Simulation summary

Calculations on TaCaSbO6 (P-31c) (calculated at 300 K) with DFT (r2SCAN) yield an intragranular κ_lat along the a axis (grain size 100 nm) of 5.2 W m⁻¹ K⁻¹, a b-axis κph within one 100 nm crystallite of 5.2 W m⁻¹ K⁻¹ and a phonon thermal conductivity in the c direction inside one 100 nm grain of 2.2 W m⁻¹ K⁻¹.

With r2SCAN+U, we obtain for CoMg2F6 (R3) (calculated at 300 K) an intragranular κ_lat along the a axis (grain size 100 nm) of 4.3 W m⁻¹ K⁻¹, a b-axis κph within one 100 nm crystallite of 4.3 W m⁻¹ K⁻¹ and a phonon thermal conductivity in the c direction inside one 100 nm grain of 3.9 W m⁻¹ K⁻¹.

With DFT (r2SCAN), we obtain for BaB2C2 (I4/mcm) (calculated at 300 K) an intragranular κ_lat along the a axis (grain size 100 nm) of 28 W m⁻¹ K⁻¹, a b-axis κph within one 100 nm crystallite of 28 W m⁻¹ K⁻¹ and a phonon thermal conductivity in the c direction inside one 100 nm grain of 7.4 W m⁻¹ K⁻¹.

With r2SCAN+rVV10, we obtain for Zr2HfSe6 (P-3m1) (calculated at 600 K) an intragranular κ_lat along the a axis (grain size 100 nm) of 3.6 W m⁻¹ K⁻¹, a b-axis κph within one 100 nm crystallite of 3.6 W m⁻¹ K⁻¹ and a phonon thermal conductivity in the c direction inside one 100 nm grain of 0.41 W m⁻¹ K⁻¹.

With DFT (r2SCAN), we obtain for Sr2Cu(PO4)2 (C2/m) (at 300 K) an intragranular κ_lat along the a axis (grain size 100 nm) of 2.4 W m⁻¹ K⁻¹, a b-axis κph within one 100 nm crystallite of 3.0 W m⁻¹ K⁻¹ and a phonon thermal conductivity in the c direction inside one 100 nm grain of 2.1 W m⁻¹ K⁻¹.

With DFT (r2SCAN), we obtain for chalcopyrite BeGeN2 (calculated at 300 K) an intragranular κ_lat along the a axis (grain size 100 nm) of 24 W m⁻¹ K⁻¹, a b-axis κph within one 100 nm crystallite of 24 W m⁻¹ K⁻¹ and a phonon thermal conductivity in the c direction inside one 100 nm grain of 28 W m⁻¹ K⁻¹.

Calculations on WPdSrO6 (P312) (calculated at 600 K) with DFT (r2SCAN) yield an intragranular κ_lat along the a axis (grain size 100 nm) of 2.4 W m⁻¹ K⁻¹, a b-axis κph within one 100 nm crystallite of 2.4 W m⁻¹ K⁻¹ and a phonon thermal conductivity in the c direction inside one 100 nm grain of 1.3 W m⁻¹ K⁻¹.

With r2SCAN+rVV10, we obtain for ordered Hf0.75Zr0.25S2 (R-3m) (calculated at 300 K) an intragranular κ_lat along the a axis (grain size 100 nm) of 5.7 W m⁻¹ K⁻¹, a b-axis κph within one 100 nm crystallite of 5.7 W m⁻¹ K⁻¹ and a phonon thermal conductivity in the c direction inside one 100 nm grain of 1.1 W m⁻¹ K⁻¹.